DFT results

TaMoSi2C4 (P3m1), at 4 GPa; r2SCAN; lattice constant a: 3.130 Å; lattice constant c: 10.98 Å; density: 6.796 g/cm³; mean distance to the nearest neighbour: 1.940 Å; shortest distance from Mo to its first shell of neighbours: 2.011 Å; longest distance from Mo to its first shell of neighbours: 2.115 Å